Task: estimate the GGA-PBEsol result for CaO8P2Sn (space group C2/m, #12).
Answer: lowest zone-centre optic mode frequency (negative when imaginary) 28.85 cm-1, direction-averaged optical dielectric constant 3.051 and n_avg (long-wavelength limit, mean over directions) 1.747

Q: What does r²SCAN give for ordered GaSb0.2As0.8 (space group I-4, #82)?
A: The lowest zone-centre optic mode frequency (negative when imaginary) is 85.46 cm-1.

Task: estimate the GGA-PBEsol result for AlN3PSb3 (space group P3m1, #156) (same cell size and shape as In3AlN3P).
Answer: lowest zone-centre optic mode frequency (negative when imaginary) -74.78 cm-1

Q: What does PET-OMAD-S (machine-learned potential) give for CaLaN4 (space group C2, #5)?
A: The lowest zone-centre optic mode frequency (negative when imaginary) is 116.7 cm-1.

Q: What does PET-MAD-S 1.6 (machine-learned potential) give for CsHgLiS2 (space group I-4m2, #119)?
A: The lowest zone-centre optic mode frequency (negative when imaginary) is 42.99 cm-1.

Q: What does GGA-PBEsol give for Al2BGaP4 (space group Pmm2, #25)?
A: The lowest zone-centre optic mode frequency (negative when imaginary) is 96.60 cm-1, the isotropic average of the lattice thermal conductivity tensor at 300 K is 32.34 W m-1 K-1 and the lattice thermal conductivity (κ_xx + κ_yy + κ_zz)/3 at 300 K with one isotope per element is 33.04 W m-1 K-1.

Task: estimate the MACE-MPA-0 (machine-learned potential) result for Ti4GaSi (space group I422).
Answer: lowest zone-centre optic mode frequency (negative when imaginary) 80.96 cm-1

Q: What does MACE-MPA-0+D3(BJ) (machine-learned potential) give for CdS2Te3Zn4 (space group R3m, #160)?
A: The lowest zone-centre optic mode frequency (negative when imaginary) is 25.17 cm-1.

Q: What does MACE-MPA-0 (machine-learned potential) give for CaZrHf2O7 (space group C2)?
A: The lowest zone-centre optic mode frequency (negative when imaginary) is 56.42 cm-1.

Task: estimate the PET-OMat-S (machine-learned potential) result for ScZn6Zr2 (space group P6/mmm, #191).
Answer: lowest zone-centre optic mode frequency (negative when imaginary) 98.30 cm-1

Q: What does r²SCAN give for Co2Mo3Ni (space group P-6m2, #187) (same cell size and shape as Mo3Ru2Ni)?
A: The lowest zone-centre optic mode frequency (negative when imaginary) is -62.92 cm-1.

Q: What does PET-MAD-S 1.6+D3(BJ) (machine-learned potential) give for Br2HY (space group P6_3/mmc, #194)?
A: The lowest zone-centre optic mode frequency (negative when imaginary) is 19.49 cm-1.